FePaV2O8 (iron protactinium vanadium oxide) (space group Cm, #8) was studied in r2SCAN+U shifted to the HSE06 gap, where its b-axis refractive index at 589 nm equals 2.22, its 589 nm refractive index along an indicatrix axis inclined at 12° to a equals 2.22 and its n (λ = 589 nm, E at 14° to c) equals 2.43.
TiFeZnLaO6 (space group Pc, #7) was studied in r2SCAN+U shifted to the HSE06 gap, where its long-wavelength refractive index equals 2.14, its ε_∞ equals 4.57, its n(589 nm) equals 2.21, its long-wavelength birefringence equals 0.049, its birefringence at 589 nm equals 0.053 and its Abbe number equals 23.
Within r2SCAN+rVV10, Ga6GeTe10 (space group C2, #5) is found to have a mean atoms-in-molecules (AIM) basin volume for Ga of 17.1 Å^3, a mean atoms-in-molecules (AIM) basin volume for Ge of 22.6 Å^3 and a mean atoms-in-molecules (AIM) basin volume for Te of 40.2 Å^3.
Within DFT (r2SCAN), Mo8Ga40C (molybdenum gallium carbide) (space group R-3, #148) is found to have a Bader partial charge averaged over Mo sites of 0.06 e, a Bader partial charge averaged over Ga sites of 0.02 e and a Bader partial charge averaged over C sites of -1.27 e.
NaH2PO4·2H2O (space group P212121) was studied in DFT (r2SCAN), where its E_form equals -1.55 eV per atom. In experiments on it, the formation enthalpy is -2128 kJ/mol for NaH2PO4(H2O)2 (298 K).
KLiCdH4 (potassium lithium cadmium hydride) (space group P63, #173) was studied in DFT (r2SCAN), where its r2SCAN gap without SOC equals 4.47 eV.
Ag2CdSnSe4 (space group I-42m) was studied in r2SCAN+rVV10, where its valence-band hole effective mass within the ab plane equals 0.62 m_0 and its hole effective mass along the c axis equals 0.72 m_0.
Zr3O3N2 (space group Cm, #8) was studied in DFT (r2SCAN), where its bulk-to-shear modulus ratio equals 2.52, its longitudinal speed of sound equals 7.53 km/s, its transverse sound velocity equals 3.83 km/s, its Debye velocity equals 4.29 km/s, its Θ_D equals 527 K and its minimum lattice thermal conductivity κ_min equals 1.4 W m-1 K-1.